DFT results

Task: estimate the r²SCAN+rVV10 result for the reaction Mo(MeCp)(CO)2(NO) → O* + C8H7MoNO2* (Mo(MeCp)(CO)2(NO) = dicarbonyl(methylcyclopentadienyl)(nitrosyl)molybdenum) on clean (110) facet of Mo (simulation cell cross-section 1.12 nm²).
Answer: dTS(N–O) of the bond cleaved in the reaction 1.60 Å, lower limit on the imaginary-mode wavenumber at the TS 498 cm^-1 and ZPE(TS) − ZPE(separated reactants) -0.11 eV